Computed values

Cs2NaRuC6N6 (Fm-3m) by SevenNet-0 (machine-learned potential) → formation energy per atom -0.28 eV atom⁻¹
Au4AgPd (C2/m) by PET-MAD-S 1.6 (machine-learned potential) → formation energy per atom -0.07 eV atom⁻¹
rock-salt vanadium carbide (Fm-3m) by vdW-DF → formation energy per atom -0.55 eV atom⁻¹; vs experiment: formation enthalpy -100.9 kJ/mol, or -0.5229 eV/atom (NaCl type)
La-Cu-Sn compound LaCu4Sn2 (I4/mcm) by PET-OMat-S (machine-learned potential) → formation energy per atom -0.29 eV atom⁻¹
PbHg4SeTe4 (Imm2) by r2SCAN → formation energy per atom -0.22 eV atom⁻¹
Au-In compound Au5In2 (Cccm) by HSE06 (remark: doubtful: it includes the strain energy of another functional's geometry) → formation energy per atom -0.15 eV atom⁻¹
lithium bismuth niobium oxide LiBi4Nb3O14 (C2/c) by r2SCAN → formation energy per atom -2.20 eV atom⁻¹
BeZnHg4S2Se4 (Cm) by PBEsol → formation energy per atom -0.38 eV atom⁻¹
copper(II) sulfide (CuS) (P63/mmc) by rSCAN (remark: doubtful: it includes the strain energy of another functional's geometry) → formation energy per atom -0.13 eV atom⁻¹; vs experiment: CuS (hexagonal, P63/mmc): formation enthalpy -53 kJ/mol
titanium scandium nitride Ti2ScN (P63/mmc) by PBEsol → formation energy per atom -0.99 eV atom⁻¹
Fe-Co-Ni compound FeCo2Ni (P2/m) by AM05 (remark: doubtful: it includes the strain energy of another functional's geometry) → formation energy per atom -0.01 eV atom⁻¹
CaPbC2O6 (R-3) by r2SCAN → formation energy per atom -1.98 eV atom⁻¹
tungsten tantalum sulfide WTa3S8 (P-6m2) by HSE06 (remark: doubtful: it includes the strain energy of another functional's geometry) → formation energy per atom -1.06 eV atom⁻¹
strontium gold lead germanide SrAuPb2Ge (I4mm) by LDA (remark: doubtful: it includes the strain energy of another functional's geometry) → formation energy per atom -0.33 eV atom⁻¹
VNbS2Se2 (P-3m1) by r2SCAN (remark: doubtful: it includes the strain energy of another functional's geometry) → formation energy per atom -0.97 eV atom⁻¹
cesium lanthanum arsenide CsLaAs (Imm2) by LDA (remark: doubtful: it includes the strain energy of another functional's geometry) → formation energy per atom -0.38 eV atom⁻¹
BAl2Sb2As (P3m1) by PBEsol → formation energy per atom 0.29 eV atom⁻¹
tin hafnium sulfide Sn2HfS6, free-standing 2D crystal by MS0 → formation energy per atom -0.80 eV atom⁻¹
C8H2I4O4 (C2/m) by rVV10 → formation energy per atom -0.39 eV atom⁻¹
Ta-W-Co compound TaWCo6 (I4mm) by r2SCAN → formation energy per atom 0.06 eV atom⁻¹
Cu3PO4 (P-43m) by MACE-MPA-0 (machine-learned potential) → formation energy per atom -1.17 eV atom⁻¹
praseodymium cobalt chromium oxide Pr2CoCrO6 (R-3) by PBEsol → formation energy per atom -2.51 eV atom⁻¹
GaBN2 (P3m1) by r2SCAN → formation energy per atom -0.50 eV atom⁻¹
MnAsSiO (Pmma) by HSE06 (remark: not the ground state; doubtful: it includes the strain energy of another functional's geometry) → formation energy per atom -0.50 eV atom⁻¹